{"formula": "orthorhombic Th3Co2Ga4Ge3", "sg": "Cmmm, no. 65", "xc": "DFT (r2SCAN)", "remark": "the magnetic order is undecided", "magnetic moment per atom [μB/atom]": 0.0}
{"formula": "orthorhombic La3SmAl2", "sg": "Pmc21, no. 26", "xc": "DFT-PBEsol", "remark": "4f moments left out", "magnetic moment per atom [μB/atom]": 0.0}
{"formula": "rhombohedral GePOBr7", "sg": "R3, no. 146", "xc": "r2SCAN+D4", "magnetic moment per atom [μB/atom]": 0.0}
{"formula": "orthorhombic Ba2PCl", "sg": "Pnma, no. 62", "xc": "r2SCAN+rVV10", "magnetic moment per atom [μB/atom]": 0.0}